DFT results

1. amorphous GaO (atomic ratio Ga:O = 40:60), V_{O} center, arithmetic mean over sites: HSE06 hybrid DFT (remark: this method failed its lab check; a learned potential made the glass) effective correlation energy U (charge +1) -1.15 eV, effective correlation energy U (charge 0) 2.31 eV, effective correlation energy U (charge -1) -0.79 eV
2. amorphous Si60K21Ca19 oxide: r2SCAN+rVV10 (remark: a learned potential made the glass) density 2.436 g/cm³, Young's modulus 53.734 GPa, mean coordination of the cations 4.966, mean bond length 2.161 Å, formation energy -2.969 eV/atom